compound & symmetry & case & method & remark & hole mass (harmonic mean over directions) [m_e] \\
\hline
CdZn2Te3 & P3m1 & uniaxial [1-100] strain of -2% & PBEsol+D3 & - & 0.161 \\
γ-P3N5 & Imm2 & +1.2% biaxial strain in the (001) plane & DFT (PBEsol) & doubtful & 0.985 \\